{"compound": "Ca3GeN", "space_group": "Pm-3m, cubic", "method": "r2SCAN meta-GGA", "volumetric mass density [g/cc]": 3.11, "signed distance to the hull of all other phases (positive above) [meV/atom]": -4, "DOS(EF) [per eV per atom]": 0.59}
{"compound": "Sr3GaN3", "space_group": "P63/m", "method": "r2SCAN+rVV10", "incompressibility [GPa]": 71}
{"compound": "SrTeO4", "space_group": "Pbcn, orthorhombic", "method": "r2SCAN+rVV10", "computed band gap Eg [eV]": 3.18}
{"compound": "CrNaSi2O6", "space_group": "C2/c, monoclinic", "method": "r2SCAN+U", "volumetric mass density [g/cc]": 3.59, "signed distance to the hull of all other phases (positive above) [meV/atom]": -37, "experiment": "density = 3.605 g/cm³ (ureyite, X-ray density)"}
{"compound": "Zr3La2CaSr2O12", "space_group": "P1, triclinic", "method": "Boltzmann equation in r2SCAN", "off-diagonal share of the lattice thermal conductivity at 300 K from r2SCAN Boltzmann transport [%]": 37.83, "ratio of largest to smallest principal lattice thermal conductivity at 300 K from the phonon Boltzmann equation at the r²SCAN level": 1.08, "smallest eigenvalue of the κL tensor at 300 K (r2SCAN-BTE) [W/mK]": 1.63, "mean relative spectral width of the phonon modes at 300 K from Boltzmann transport theory at the r²SCAN level [%]": 5.06, "orientationally averaged κ_lat at 300 K from r2SCAN [W/mK]": 1.69}
{"compound": "Ba2NiO6H6", "space_group": "P21/c, monoclinic", "method": "r2SCAN+U", "rigidity modulus [GPa]": 19, "E-modulus [GPa]": 49}
{"compound": "La3P2Te", "space_group": "C2/m", "method": "r2SCAN meta-GGA", "lowest principal plasma energy [eV]": 3.25, "intermediate principal plasma energy normalized to the largest": 0.98, "solar absorptivity of a planar surface [%]": 67, "light transmittance τv of a layer of thickness 10 nm under daylight illumination [%]": 52, "localized surface plasmon resonance quality factor −ε1/ε2 at 633 nm": 0.00, "reflectance R at λ = 633 nm [%]": 28}
{"compound": "BaAgInSn2", "space_group": "I4mm", "system": "(100) surface", "method": "r2SCAN meta-GGA", "surface energy [J/m^2]": 0.56}
{"compound": "TlTeI3", "space_group": "P1, triclinic", "method": "r2SCAN+rVV10", "incompressibility [GPa]": 14}
{"compound": "V3B4", "space_group": "Immm, orthorhombic", "method": "r2SCAN meta-GGA", "rigidity modulus [GPa]": 249, "E-modulus [GPa]": 583}
{"compound": "In2Pt8As", "space_group": "P4/mmm, tetragonal", "system": "(0 0 1)-oriented surface", "method": "r2SCAN meta-GGA", "WF [eV]": 5.30}
{"compound": "ZnNa4O3", "space_group": "Cc, monoclinic", "method": "r2SCAN+U", "fraction of the positive contribution to thermal expansion canceled by modes with negative Grüneisen parameters at 300 K (r2SCAN+U) [%]": 0.00, "fully quasiharmonic direction-averaged coefficient of linear thermal expansion at 300 K (r²SCAN+U) [ppm/K]": 18.2, "Eα² at 300 K (Young's modulus E, mean linear CTE α from r2SCAN+U) [J/(m³ K²)]": 16.1}
{"compound": "GaInCuAgTe4", "space_group": "I-4, tetragonal", "method": "strained cells' levels (r2SCAN, without spin-orbit coupling)", "electron deformation potential [eV]": 6.0}
{"compound": "L12 Mn3Ge", "space_group": "Pm-3m, cubic", "method": "r2SCAN meta-GGA", "computed band gap Eg [eV]": 0.00, "experiment": "Mn3Ge (phase not stated): band gap = 0 eV (a metal, no gap)"}
{"compound": "GaMgON", "space_group": "Pca21, orthorhombic", "method": "r2SCAN meta-GGA", "rigidity modulus [GPa]": 74, "E-modulus [GPa]": 191}
{"compound": "Ni3Se4O10Cl2", "space_group": "C2/m", "method": "Meep, on r2SCAN+U with the gap of HSE06", "WGP extinction ratio at λ = 193 nm [dB]": 29.1, "WGP transmittance T at λ = 193 nm [%]": 28}
{"compound": "Bi7Cs3Se12", "space_group": "Cm, monoclinic", "method": "r2SCAN meta-GGA", "κL along the highest-κ direction at 300 K (r2SCAN, BTE) [W/mK]": 0.90}
{"compound": "rhombohedral NdCr3B4O12", "method": "r2SCAN+U", "volume per atom [A^3/atom]": 9.9}
{"compound": "Nb5Sr2O9", "space_group": "P4/mmm, tetragonal", "method": "r2SCAN+rVV10", "computed band gap Eg [eV]": 0.00}
{"compound": "AuMgCuSiTe4", "space_group": "I-4, tetragonal", "method": "HSE06+D3", "net spin moment [μB per atom]": 0.00}
{"compound": "Cu2InBSe4", "space_group": "I-4", "method": "r2SCANh", "volume per atom [A^3/atom]": 20.5}
{"compound": "SiC2N4", "space_group": "Pn-3m, cubic", "method": "HSE06, of the electrons alone, at long wavelengths", "n_max − n_min": 0.000, "optical index n": 1.557}
{"compound": "Sc2SeS2", "space_group": "Immm, orthorhombic", "method": "strained cells' levels (r2SCAN, without spin-orbit coupling)", "electron deformation potential [eV]": 3.2}
{"compound": "AlLuO3", "space_group": "Pnma, orthorhombic", "method": "HSE06 hybrid DFT", "computed min. direct gap [eV]": 7.72, "computed E_gap with SO coupling [eV]": 7.68}